[r²SCAN+DMFT on the frontier bands at 600 K, paramagnetic] 6H-perovskite Ba3CoSb2O9, bands: r2scan, kelvin: 600: paramagnetic gap from DMFT on the frontier bands = 2.9 eV, long-lived local moment along one axis from paramagnetic DMFT on the frontier bands = 3 Bohr magnetons